First-principles data

Sr4CrMoO8 (space group Cmmm); DFT (LDA) (remark: doubtful: it includes the strain energy of another functional's geometry); energy of mixing from Sr2MoO4 and Sr2CrO4 in the I4/mmm structure -25.97 meV/atom